We ran r2SCAN molecular dynamics on the recoil ejection of F from the surface of aminated monoclinic HfO2(001), with 3.8 bridging NH2 and 3.8 bridging OH per nm², then modified (added HF: 0.9 per nm²) (kick along the outward normal to the F atom, which has 2 F-Hf bonds to the surface and lies 1.60 Å below the highest atom, 1.06 nm² cell at 0 K, one trajectory after a recoil of 10.18 eV) (remark: the fragment may still share charge with the slab where its flight was stopped) and found that its change in potential energy ΔU at t = 5.38 fs is 0.89 eV, its change in potential energy ΔU at t = 11.12 fs is 2.18 eV, its change in potential energy ΔU at t = 16.24 fs is 2.93 eV, its change in potential energy ΔU at t = 22.74 fs is 3.55 eV, its change in potential energy ΔU at t = 28.41 fs is 3.89 eV and its change in potential energy ΔU at t = 35.51 fs is 4.16 eV.